ωB97M-V//r²SCAN+rVV10 run on clean GaN (10-10) facet, reaction SiH4(g) → SiH3* + H* (dissociative adsorption; SiH3 goes to the N atom and H to the Ga atom) at two bonded surface atoms (bare Ga and bare N), 1.32 nm² surface cell (remark: r2SCAN+rVV10 missed its lab check on barriers) finished: activation barrier (from the adsorbed state) = 0.20 eV, transition-state energy (relative to the separated reactants) = -0.29 eV, reverse barrier = 2.31 eV, overall barrier (largest rise from any state to a later one) = 0.20 eV
r²SCAN-D4//ωB97X-D3(BJ) run on gaseous Pd(acac), name: (acetylacetonato)palladium (remark: not checked against measurements) finished: vertical ionization energy = 7.53 eV, adiabatic ionization energy = 7.23 eV, vertical electron affinity = 0.48 eV, adiabatic electron affinity = 0.61 eV, anion vertical detachment energy = 1.25 eV
hybrid DFT (HSE06) run on interstitial H in amorphous In-Zn oxide (In:Zn = 5:1), 174-atom sample no. 1 (remark: a learned potential made the glass; the activation energy is too high, to judge by measurements) finished: long-range migration barrier from the deepest site (charge +1) = 1.17 eV
rev-vdW-DF2 run on Mo((CH3)3CN)2(C2H5)Cl adsorbed on Mo(110) (remark: a bond is so stretched that an adsorbate may be little more than its pieces; some starts fell apart, so it may be short-lived) finished: shortest bond from adsorbate Mo to surface Mo = 2.58 Å, shortest bond from adsorbate H to surface Mo = 2.16 Å, shortest bond from adsorbate N to surface Mo = 1.99 Å, shortest bond from adsorbate Cl to surface Mo = 2.48 Å, Mo-C bond length within the adsorbate = 2.18 Å, longest C-C bond length within the adsorbate = 1.54 Å